Calculated properties

r2SCAN run on Rb2CaTa2O7 (I4/mmm) finished: Ca NQCC (absolute value) = 0.229 MHz, highest ν_NQR(Ca) = 0.049 MHz, electric field gradient Vzz at Ta = -26.6 ×10²¹ V/m², Ta quadrupolar asymmetry parameter ηQ = 0.00, Ta NQCC (absolute value) = 2037 MHz, highest ν_NQR(Ta) = 436 MHz